When Hg2TeS [P-4m2] is calculated with PBEsol, the energy of mixing ΔE_mix (reference states: HgTe and HgS, both in space group F-43m) is 31.09 meV atom⁻¹.
We ran PBEsol on PbGeBi2Te5 [P1] and found that its density is 7.470 g cm⁻³, its average nearest-neighbor distance is 2.950 angstrom, its length of lattice vector a is 7.545 angstrom, its cell parameter along the b axis is 7.625 angstrom, its unit cell dimension c is 11.59 angstrom and its average distance from Pb to its 6 nearest neighbors is 3.181 angstrom.
When a film, in (110) orientation, of Ta (film thickness ~14 Å) is calculated with PBE, the density of electronic states g(E) within roughly 0.2 eV on either side of the Fermi level is 1.272 states/eV per atom.
When the Y2O3 (0001) surface [R-3c] (7.6 Å slab) is calculated with PBE, the average nearest-neighbor distance is 2.159 angstrom, the geometric slab thickness excluding atomic radii is 5.920 angstrom and the shortest interatomic distance is 2.067 angstrom.
We ran PBE on a (110) film of TiO2 (about 13 Å thick) and found that its ionisation energy is 7.32 eV.
When the GaIn2PAs2 (010) surface [Cm] (8.3 Å slab) is calculated with WC, the E_vac − E_CBM is 3.78 eV.
When MgLi7 [Im-3m] is calculated with PBEsol, the density is 0.756 g cm⁻³, the average nearest-neighbor distance is 2.962 angstrom, the length of lattice vector a is 6.841 angstrom, the average distance from Li to its 8 nearest neighbors is 2.962 angstrom and the average distance from Mg to its 8 nearest neighbors is 2.962 angstrom.
We ran PBE on the (11-20) surface of TiTa2NbC4 [R3m] (6.3 Å film) and found that its γ_surf is 3.31 J/m2.